Simulation summary

## w-Al0.67Sc0.33N(0001) capacitor (Mo(110) electrodes, shorted, V = 0), 8 cation planes thick, ordered alloy with zigzag chains of the rarer cation, bcc Mo strained to fit the film, abrupt single-domain model, polarized from bottom to top, with one N moved from the film's outermost layer into the electrode at the bottom interface, one per 83 Å², neutral cell, planes counted from the interface that the polarization points away from
r2SCAN+rVV10 results
remark: not checked against measurements
density of states at the Fermi level in cation plane 1: 0.046 per eV per cation
density of states at the Fermi level in cation plane 2: 0.0052 per eV per cation
density of states at the Fermi level in cation plane 3: 0.00056 per eV per cation
density of states at the Fermi level in cation plane 4: 9.7e-05 per eV per cation
density of states at the Fermi level in cation plane 5: 0.00025 per eV per cation
density of states at the Fermi level in cation plane 6: 0.0013 per eV per cation

## ferroelectric orthorhombic (Pca2_1) Hf0.5Zr0.5O2(111) sandwiched between short-circuited Pt(111) electrodes, 6 cation planes thick, ordered alloy, fcc Pt strained to fit the film, abrupt single-domain model, polarization counted from cubic fluorite, polarized from bottom to top, with one O vacancy just under cation plane 2 from the bottom (by its place in the cubic fluorite), on a site that is fourfold in the bulk, one per 45 Å², neutral cell, planes counted from the interface that the polarization points away from
r2SCAN+rVV10 results
remark: not checked against measurements; an electrode reconstructed
density of states at the Fermi level in cation plane 1: 0.040 per eV per cation
density of states at the Fermi level in cation plane 2: 0.0021 per eV per cation
density of states at the Fermi level in cation plane 3: 9.3e-05 per eV per cation
density of states at the Fermi level in cation plane 4: 0.00012 per eV per cation
density of states at the Fermi level in cation plane 5: 0.0024 per eV per cation
density of states at the Fermi level in cation plane 6: 0.037 per eV per cation